Calculated properties

In2AlAs3 (space group I-4m2) was studied in r2SCAN+rVV10, where its formation energy equals -0.43 eV/atom. CsBaFe2O3N (space group P-1) was studied in DFT (r2SCAN), where its formation energy equals -1.58 eV/atom. Within DFT (r2SCAN), YRhTe (space group F-43m) is found to have a formation energy of -1.25 eV/atom. Within DFT (r2SCAN), Na4SnO4 (space group P-1) is found to have a formation energy of -1.71 eV/atom. Mn2Fe2O5 (space group Cmcm) was studied in DFT (r2SCAN), where its formation energy equals -1.77 eV/atom. CaNi3SiB (space group P6/mmm) was studied in DFT (r2SCAN), where its formation energy equals -0.51 eV/atom. the osmium oxide OsO2 (space group P21) was studied in DFT (PBEsol), where its formation energy equals -0.90 eV/atom. In the lab, OsO2 (P42/mnm) shows a formation enthalpy of -294.55 kJ/mol (298 K). Within DFT (r2SCAN), Cd5(BO3)3F (space group Cm) is found to have a formation energy of -1.97 eV/atom. AgInSeS (space group I212121) was studied in DFT (r2SCAN), where its formation energy equals -0.55 eV/atom. the rubidium bismuth sulfide RbBiS2 (space group R-3m) was studied in DFT-LDA, where its formation energy equals -0.84 eV/atom. CoTaO4 (space group Cmm2) was studied in r2SCAN+U, where its formation energy equals -2.30 eV/atom. W2Ir3B5 (space group Imm2) was studied in DFT (r2SCAN), where its formation energy equals -0.38 eV/atom.